Computed values

Si on Hf's site next to Zr on Hf's site in HfO2 [Pca21] (charge +1, spin 1/2, about C1 symmetry, nucleus: Hf with 7 O at 2.05 to 2.32 Å, 3.54 Å from the atom with the most spin) was studied in DD-PBE0 on HSE06 geometries (remark: the electron may be partly the host's own; the isotropic part lacks core polarization), where its ¹⁷⁷Hf Fermi contact hyperfine interaction equals -5.13 MHz and its dipolar ¹⁷⁷Hf hyperfine coupling constant T (A∥ = a_iso + 2T) equals 0.17 MHz.